- non-crystalline SiO$_{2}$ with 4.1 surface OH groups per square nanometer, reaction BuCCH → C6H10(HO)* (in which the surface's Si-O bond parts, with what it took from the surface in brackets; BuCCH = 1-hexyne), 10 Pa gas pressure, 1.45 nm² cell: transition-state theory on rev-vdW-DF2//r²SCAN+rVV10 (remark: this method missed its lab check on sticking probabilities; one patch of a glass that a learned potential made; the slab has a lower form; with estimated vibrations) log10 of the net turnover frequency in s⁻¹ at 150 °C, neglecting competing reactions -17.7, log10 of the net turnover frequency in s⁻¹ at 250 °C, neglecting competing reactions -14.6, log10 of the net turnover frequency in s⁻¹ at 350 °C, neglecting competing reactions -12.5, log10 of the net turnover frequency in s⁻¹ at 450 °C, neglecting competing reactions -11.0
- bare (0001) face of ruthenium, reaction Ru(EtCp)2 → C14H17Ru* + H* (by C-H scission; Ru(EtCp)2 = bis(ethylcyclopentadienyl)ruthenium) at a full inhibitor layer of benzaldehyde (bound by benzaldehyde → C7H5O* + ½ H2; 2.5 per nm²), less one molecule per cell,, 10 Pa gas pressure, 1.57 nm² cell: transition-state theory on r²SCAN+rVV10 (remark: not checked against measurements; assumes that the H is carried off; with estimated vibrations) log10 of the net turnover frequency in s⁻¹ at 150 °C, neglecting competing reactions 4.2, log10 of the net turnover frequency in s⁻¹ at 250 °C, neglecting competing reactions 4.1, log10 of the net turnover frequency in s⁻¹ at 350 °C, neglecting competing reactions 4.1